gaseous Sn(O)Me, name: methyloxotin
functional: binary-encounter-Bethe (BEB) theory on Hartree-Fock orbitals with an ωB97M-V threshold
remark: not checked against measurements; its ionization threshold is unsure
maximum of the total ionization cross section σ_ion(E) for electron collisions: 8.12 Å²
electron kinetic energy at the ionisation cross-section peak (E_peak): 68 eV

scission of surface-bound SiHN(CH3)2 into surface-bound N(CH3)2 and SiH on W(110)
functional: optB88-vdW//rev-vdW-DF2
remark: the same calculation in rev-vdW-DF2 missed its lab check
activation energy from the adsorbed reactant: 0.28 eV

zinc-blende Si0.5Ge0.5 (F-43m), fluorine interstitial (F_i), an ordered alloy, charge 0, spin 1/2, about Cs symmetry, nucleus: F with 1 Si at 1.64 Å, part of the defect, 2.2 Å from the atom with the most spin
functional: PBEsol on HSE06 geometries
remark: this charge is never the stable one
site spin magnetisation (Voronoi-cell integration): 0.029 electrons

Ce-doped o-ZrO2 (Pca2₁) at 12.5% cation substitution with clustered dopants, no external stress, supercell composition Zr28Ce4O64
functional: DFT (PBEsol)
remark: not checked against measurements
calculated E_gap (counting any defect levels): 2.03 eV

gaseous ZrHCl2⁻, triplet, anion of: dichlorohydridozirconium
functional: ωB97X-D3(BJ)
remark: a ground state's spin is unsure
Hirshfeld charge of the zirconium atom: 0.01 e
Hirshfeld charge of the hydrogen atom: -0.27 e
Hirshfeld charge per Cl atom: -0.37 e
Hirshfeld atomic spin population of zirconium: 1.87
Hirshfeld atomic spin population of hydrogen: 0.04
per-atom Cl Hirshfeld spin population: 0.04

otherwise adsorbate-free Ge0.875Sn0.125(001) 2×1 surface, epitaxially strained to Ge (−1.9%), reaction H* + H* → H2(g) (recombinative desorption) at neighbouring atoms of two dimers in one row (Ge-H and Ge-H), surface cell area 2.56 nm²
functional: r²SCAN+rVV10
remark: a state with two lone dangling bonds may have a lower, spin-polarized form; one random arrangement of the alloy
zero-point energy correction to the reaction energy to the separated products: -0.13 eV

hexagonal wurtzite GaN, (0001) film, +1% epitaxial strain
functional: r²SCAN+rVV10
remark: the same calculation in HSE06 missed its lab check
calculated E_gap: 2.26 eV

bare Ru(0001), reaction Hf(NEtMe)4 → C12H31HfN4* + H* (by C-H scission; Hf(NEtMe)4 = tetrakis(ethylmethylamido)hafnium) at a full inhibitor layer of trimethoxy(propyl)silane (bound by Si(nPr)(OMe)3 → SiC6H15O3* + ½ H2; 1.9 per nm²), 1.57 nm² cell
functional: r²SCAN+rVV10
remark: not checked against measurements; an unconfirmed saddle; the inhibitors move aside, over an unknown barrier
ΔE‡ relative to the separated reactants: 0.21 eV
ETS − EIS, with the adsorbed state as initial state (IS): 1.12 eV
TS energy on the inhibited surface relative to that on the uninhibited surface, each at its best site: 3.67 eV

H2* dissociation to 2 H* on (CH3)3CN/Mo(110) at a coverage of 2.9 (CH3)3CN/nm², 1.75 nm² surface supercell
functional: rev-vdW-DF2
remark: this method missed its lab check on clean surfaces' barriers; the clean surface's cell may differ in width
change in apparent activation energy relative to the clean surface, both measured from the gas phase: 0.02 eV

calcium-doped cubic rocksalt Al0.67Sc0.33N (6.25% of cation sites) with a compensating nitrogen deficiency of 2.08% of the N sites, 0 GPa, Al29Sc16Ca3N47 quasirandom supercell, single configuration
functional: r²SCAN+rVV10
effective number of nearest neighbors of N: 5.5
mean bond distance of N to its bonded neighbours: 2.103 Å

4H-SiC, substitutional niobium on the silicon site (Nb_Si), 4H polytype, quasicubic silicon site, +1 charge state, defect density 1 × 10²⁰ cm⁻³, without phonon-electron scattering
functional: r²SCAN + T-matrix and Boltzmann transport
remark: this method missed its lab check on dopants that give free carriers; the defect's scattering is probably a little low
⟨τph-def⁻¹⟩ at 2 THz (IFC perturbation only): 0.24 ns⁻¹
⟨τph-def⁻¹⟩ at 3 THz (IFC perturbation only): 1.3 ns⁻¹
⟨τph-def⁻¹⟩ at 4 THz (IFC perturbation only): 4.4 ns⁻¹
⟨τph-def⁻¹⟩ at 6 THz (IFC perturbation only): 36 ns⁻¹
⟨τph-def⁻¹⟩ at 8 THz (IFC perturbation only): 100 ns⁻¹
⟨τph-def⁻¹⟩ at 12 THz (IFC perturbation only): 36 ns⁻¹

amorphous In-Ga-Zn-O (In:Ga:Zn = 2:1:2), O atom (of those within 4 Å) whose 1s level changes most at an O vacancy (charge +2)
functional: r²SCAN with a full core hole
remark: such values missed their lab check; a learned potential made the glass; some sites include a lasting rearrangement of the glass
arithmetic mean of the oxygen K-edge onsets of 16 sites (defined at 0.25 Mb, 1 eV spectral broadening, energy axis calibrated with the measured ZnO peak): 531.60 eV
16-site minimum of the O K-shell photoabsorption threshold Eth (0.25 Mb crossing, 1 eV smearing, calibrated to the experimental ZnO peak position): 530.20 eV
O K-edge XAS leading-edge position at a cross section of 0.25 Mb, maximum over 16 absorbing sites, with 1 eV broadening and energies calibrated to the measured ZnO peak: 532.36 eV
1σ spread in the O K-edge onset energy across 16 sites: 0.55 eV
center of gravity of the O K-edge absorption from 528 to 548 eV (mean of 16 sites, 1 eV broadening, energy scale calibrated to the measured ZnO peak): 538.42 eV
min E_centroid across 16 sites for O K-edge XAS (528–548 eV, 1 eV broadening, calibrated on the measured ZnO peak): 538.09 eV

cubic Sc2O3 (Ia-3), W on Sc's site, on the 8a site with 6 O neighbours at a mean 2.12 Å, in the growth that favours it most, with chemical potentials relative to the elements of 0 eV for W and -4.76 eV for Sc
functional: r²SCAN with HSE06 band edges
remark: not checked against measurements
defect formation energy of the +3 charge state for EF at the valence band edge: -8.27 eV
defect formation energy of the +2 charge state for EF at the valence band edge: -5.67 eV
defect formation energy of the +1 charge state for EF at the valence band edge: -2.24 eV
defect formation energy of the 0 charge state for EF at the valence band edge: 1.66 eV
defect formation energy of the -1 charge state for EF at the valence band edge: 6.85 eV
ΔHf (EF = E_VBM + Eg/2): 0.02 eV

Bi adatom on free-standing single-layer hexagonal BN with an SW defect, relaxed adsorption configuration, approached from below
functional: r²SCAN+rVV10
remark: the atom heals the defect
atoms-in-molecules (AIM) charge on Bi: 0.03 e
Hirshfeld magnetic moment of Bi: 2.82 μB
N↑ − N↓: 3 μB
closest Bi–N distance: 3.53 Å
closest Bi–B distance: 3.80 Å

freestanding HfO2 membrane with (001) faces and 6 cation layers, derived from the polar oIII polymorph (Pca2_1), slab at +1.5% equibiaxial strain, polar axis along [001], coverage of 1 OH⁻ (positive face) and 1 H⁺ (negative face) per 27 Å²
functional: HSE06 on r²SCAN+rVV10 geometries
remark: not checked against measurements; sensitive to the arrangement of H; the k-mesh can miss a band edge
ionization potential E_vac − E_VBM at the positively polarized surface: 7.46 eV
E_vac − E_VBM at the negative polar surface: 7.10 eV
EA (positive polar face): 2.44 eV
depth of the conduction band minimum below the vacuum level of the negative polar face: 2.08 eV
calculated E_gap (counting any surface states): 5.03 eV

orthorhombic Pt5Ti3 (Ibam), r2SCAN cell and atomic positions, with b > c > a
functional: r²SCAN+SOC + Boltzmann transport with a constant mean free path
remark: not checked against measurements
transverse Lorentz-force magnetoresistance Δρ/ρ (mean over three axes, B × MFP = 100 T nm): 1.7 %
transverse Lorentz-force magnetoresistance Δρ/ρ (mean over three axes, B × MFP = 1000 T nm): 51 %
longitudinal orbital magnetoresistance Δρ/ρ at Bℓ = 100 T nm, averaged over three axes: 0.77 %
longitudinal orbital magnetoresistance Δρ/ρ at Bℓ = 1000 T nm, averaged over three axes: 15 %

removal of H2O from gaseous W(CO)4(OH2) to leave W(CO)4
functional: r²SCAN-D4//ωB97X-D3(BJ)
remark: not checked against measurements
bond dissociation energy at 0 K: 1.17 eV

the reaction Ru(chd)(CO)* → Ru(CO)* + chd* on Al-terminated RuAl(100), chd: 1,3-cyclohexadiene
functional: harmonic transition-state theory on r²SCAN+rVV10//rev-vdW-DF2
remark: the same calculation in rev-vdW-DF2 missed its lab check on barriers; only an estimate, as no saddle converged
log₁₀ of the forward rate constant kf (s⁻¹) at 200 °C: -8.8
log₁₀ of the forward rate constant kf (s⁻¹) at 300 °C: -4.8
log₁₀ of the forward rate constant kf (s⁻¹) at 400 °C: -1.9
log10 kb (s⁻¹ per site, unit coverages) at 300 °C: 4.5

HF-assisted hydrolysis of the Si–F bond in Si(OSiH3)2(OH)–F (a cluster model of fluorinated SiO2) in aqueous solution, 1 M etchant, 3 more waters treated explicitly, associative channel
functional: ωB97M-V/C-PCM//B3LYP-D4
remark: this method missed its lab check
overall free-energy barrier ΔG‡ (25 °C, largest climb from the reactants or any earlier minimum): 87.9 kJ mol⁻¹
common logarithm of the transition-state theory (TST) rate per bond per second in 1 molar etchant at 25 °C: -2.6

bare Cu(111), Cl atom (bonded to Mo) of intact adsorbed MoCl5, coverage 1.14 per nm²
functional: r²SCAN+rVV10
length of the Cl–Mo bond: 2.30 Å
vertical offset Δz from the highest non-H atom of the pre-adsorption surface: 4.6 Å

hexagonal Rh3LaB2 (P6/mmm), crystal structure from r2SCAN
functional: LAK + Boltzmann transport with a constant mean free path
remark: not checked against measurements
transverse Lorentz-force magnetoresistance Δρ/ρ (mean over three axes, B × MFP = 100 T nm): 0.81 %
transverse Lorentz-force magnetoresistance Δρ/ρ (mean over three axes, B × MFP = 1000 T nm): 36 %
longitudinal orbital magnetoresistance Δρ/ρ at Bℓ = 100 T nm, averaged over three axes: 0.37 %
longitudinal orbital magnetoresistance Δρ/ρ at Bℓ = 1000 T nm, averaged over three axes: 11 %

wurtzite AlN co-doped with Zn (16.7% of cation sites) and Si (16.7% of cation sites), (0001) film, εxx = εyy = 0%, single SQS cell (Al32Zn8Si8N48)
functional: DFT (PBEsol)
remark: the same calculation in HSE06 missed its lab check
calculated E_gap (counting any defect levels): 2.51 eV

polar orthorhombic (Pca21) Hf0.5Zr0.5O2 with Ca on 3.12% of the cation sites and compensating vacancies on 1.56% of the O sites, (001) film at -1% biaxial strain, one quasi-random Zr16Hf15CaO63 cell
functional: DFT (PBEsol)
remark: not checked against measurements
unit-cell parameter a: 5.192 Å
unit-cell edge b: 4.988 Å
c: 5.111 Å

L12 ScAl3 (Pm-3m), substitutional palladium on the aluminum site (Pd_Al)
functional: RPBE
remark: not checked against measurements
lowest eigenvalue of the elastic dipole tensor (positive for lattice expansion): -2.0 eV
middle principal value of the elastic dipole tensor Pij (positive = expands the crystal): 0.2 eV
maximum eigenvalue of the elastic dipole tensor Pij (positive = expansive): 0.2 eV

gaseous RhCl2⁺, quintet, cation of: rhodium dichloride
functional: r²SCAN-D4//ωB97X-D3(BJ)
remark: a ground state's spin is unsure
relative electronic energy of the triplet (quintet = 0): 0.25 eV

hydroxylated monoclinic ZrO2 (-111) surface with a bridging OH density of 4.5 nm⁻², reaction Ru(tmm)(CO)3 → Ru(tmm)(CO)2* + CO (Ru(tmm)(CO)3 = tricarbonyl(trimethylenemethane)ruthenium) at a full inhibitor layer of (dimethylamino)trimethylsilane (bound by SiMe3(NMe2) + H* → SiC3H9* + C2H7N; 3.0 per nm²), less one molecule per cell,, 1.33 nm² surface unit cell
functional: r²SCAN+rVV10
remark: not checked against measurements; an unconfirmed saddle
ΔE‡ relative to the separated reactants: 1.07 eV
ETS − EIS, with the adsorbed state as initial state (IS): 1.89 eV
TS energy on the inhibited surface relative to that on the uninhibited surface, each at its best site: 0.37 eV

(001) silicon with a nitrided SiO2 dielectric, O atom (bonded to 2 Si at 1.60 to 1.68 Å with an angle of 154°; 2.5 Å from the defect's centre; 0.3 Å into the amorphous SiO2 from the interface) at a regular Si-Si bond with added F (charge -1; 1.2 Å into the Si from the interface) in a stack
functional: r²SCAN ΔSCF on HSE06 geometries
remark: atoms' shifts narrowly missed their lab check; one small model of the interface; atoms move off their sites
O 1s chemical shift relative to the same atom in the absence of the defect: -0.75 eV

gaseous TaF5(NCMe), NCMe: acetonitrile
functional: PBE0-D3(BJ)
shortest Ta-F bond in the coordination sphere of the central atom: 1.843 Å
longest Ta-F bond length, centre to ligand: 1.879 Å
r(Ta-N) between the central atom and the ligand: 2.298 Å
IAO charge on the central Ta: 2.19 e
Bader partial charge on the Ta centre: 3.28 e

scission of chemisorbed Nb(CH3) into adsorbed Nb and adsorbed CH3 on Si-terminated NbSi2(10-12)
functional: rev-vdW-DF2
remark: this method puts whole depositions too far uphill; the surface itself rearranges
reaction energy with each species adsorbed separately: -0.11 eV

Ag adatom at a close-packed step edge on Ag(100)
functional: transition-state theory on PBEsol with r²SCAN+rVV10's prefactor
remark: the same calculation in r2SCAN+rVV10 missed its lab check on barriers
rate constant k(25 °C) per path for descent of the step by hopping: 2.2 s⁻¹
rate constant k(100 °C) per path for descent of the step by hopping: 590 s⁻¹
rate constant k(250 °C) per path for descent of the step by hopping: 340000 s⁻¹
rate constant k(400 °C) per path for descent of the step by hopping: 1.2e+07 s⁻¹

H-terminated Si(110) (apart from the reaction site), band of the antisymmetric Ge-H stretch of GeH3 bonded to Si (one mode per cell) at the reacting site before the step GeH3* → GeH* + H2(g) (at two bonded surface atoms (Si-GeH3 and Si-H)), 1.3 nm² supercell
functional: r²SCAN+rVV10
harmonic normal-mode frequency: 2126 1/cm
Morse estimate of the anharmonic vibrational wave number: 2048 1/cm
harmonic band position after H → D exchange: 1516 1/cm

gaseous BiH2, name: bismuth dihydride
functional: B2GP-PLYP-D3(BJ)//ωB97X-D3(BJ)
adiabatic ionization energy: 8.15 eV